Y$_4$CoRh [C2/c, monoclinic] by DFT-r2SCAN -> EFG V$_{zz}$ (Co) -1.63 ×10²¹ V/m², EFG asymmetry (Co) 0.50, magnitude of e²qQ/h at the Co site 16.5 MHz, maximum cobalt nuclear quadrupole resonance (NQR) frequency 3.45 MHz, EFG V$_{zz}$ (Rh) 7.03 ×10²¹ V/m², EFG asymmetry (Rh) 0.32
Li4P2O7 [C2/c] by DFT-r2SCAN -> calculated minimum direct band gap 6.43 eV
Gd3Ni6Al2 [Im-3m] by DFT-r2SCAN -> 400–700 nm absorption cross section per volume of a sphere in water in the small-particle limit 18 μm²/μm³, 700–1350 nm absorption cross section per volume of a sphere in water in the small-particle limit 4.3 μm²/μm³
Cu$_2$Au$_5$Al [Pbam, orthorhombic] by DFT-r2SCAN -> unscreened intraband plasma energy 7.01 eV, lowest bare plasma energy over all polarisations 6.86 eV, −Re(ε)/Im(ε) at a wavelength of 633 nm 1.7, opaque-surface solar absorptance α$_{sol}$ 22 %, luminous transmittance T$_{lum}$ for a 10 nm thin film 40 %, width of the hyperbolic frequency range 0.00 eV